Simulation summary

crystal	space group	method	result
Bi6In2Sr5	Pbam	r2SCAN+rVV10	shear modulus 21 GPa; E 52 GPa
thorium dodecaboride	Fm-3m	r2SCAN	magnetic moment per atom 0.00 Bohr magnetons per atom
BiLa3O6	Cmcm	HSE06	calculated smallest valence-to-conduction band separation at the same k-point 4.49 eV
Zr5GaSn3	P63/mcm	the bands' velocities (r2SCAN, with PBEsol's spin-orbit correction)	r2SCAN plasma frequency 2.71 eV
Rb2Se4Te	C2/m	r2SCAN+rVV10	K0 21 GPa
ilmenite-type zinc metagermanate	R-3	r2SCAN	theoretical density 6.24 g/cm3; energy relative to the most stable decomposition products 16 meV atom⁻¹; cohesive energy per atom 4.50 eV atom⁻¹
Ag2HgS3SeSi	Cm	DD-RSH-CAM with spin-orbit coupling	calculated band gap 1.68 eV
thortveitite-type indium pyrosilicate	-	Boltzmann equation in r2SCAN	off-diagonal share of the lattice thermal conductivity at room temperature from r2SCAN Boltzmann transport 2.78 %; lattice thermal conductivity anisotropy ratio κ_max/κ_min at room temperature (BTE, r2SCAN) 1.39; κ_lat along the lowest-conductivity axis (T = 300 K, BTE, r²SCAN) 7.82 W/(m K); mean ratio of phonon line width to phonon frequency at room temperature (DFT-BTE, r2SCAN) 1.65 %; r2SCAN direction-averaged lattice thermal conductivity κL at room temperature 9.3 W/(m K)